When Hf2ZrGeO8 [P2/m, no. 10] ((001) biaxial strain, ε = -0.5%) is calculated with DFT-PBEsol, the electron band mass is 0.55 m_e.

When Pb4SSe2Te [Cm, no. 8] is calculated with GLLB-SC (remark: doubtful), the electron band mass is 0.16 m_e.